Simulation summary

ordered ZnS0.6Se0.4 [R3m, no. 160]; PET-MAD-S 1.6 (machine-learned potential); E_f: -0.95 eV per atom
MoSeTe [P-6m2, no. 187]; DFT-LDA (remark: doubtful: it includes the strain energy of another functional's geometry); E_f: -0.44 eV per atom